Simulation summary

With r2SCAN+rVV10, we obtain for MoO2Cl2 adsorbed on a full inhibitor layer of butanoic acid (bound by nPrCOOH + NH2* → C4H7O2* + NH3; 4.3 per nm²) on amorphous Si3N4 with 4.3×10¹⁴ cm⁻² NH2 and 4.3×10¹⁴ cm⁻² NH (A = 1.16 nm² per cell) (remark: one patch of a glass that a learned potential made; the slab has a lower form) a nearest-neighbor distance from the molecule's Mo to surface N of 2.22 Å, a z-position of the precursor Mo relative to the top heavy atom of the undisturbed layer of -3.1 Å and a net molecular charge in the adsorbed state (Bader partitioning) of -0.21 e.